First-principles data

We ran r2SCAN on Hg6SeTe5 (P3m1) and found that its lowest zone-center optical phonon frequency (negative if imaginary) is 14.58 cm⁻¹.
We ran PBEsol on Sr2SnPbSi (Pm, #6) and found that its lowest zone-center optical phonon frequency (negative if imaginary) is 49.94 cm⁻¹.